- Sn3C2Ge in Cmc21: revPBE+D3(BJ) calculated energy band gap 0.00 eV
- hexagonal MoSi2 (molybdenum silicide) in P6222, at the lattice parameters of CrSi2: DFT-HSE06 calculated energy band gap 0.51 eV